Simulation summary

Q: What does r2SCAN+rVV10 give for SiH2(NEt2)2 adsorbed on bare Cu2O(111) (adsorbed as the whole molecule, 0.81 per square nanometre) (remark: at best metastable, as a reacted form is lower in r2SCAN+rVV10)?
A: The largest C-N bond length change, adsorbed minus free molecule is 0.039 Å.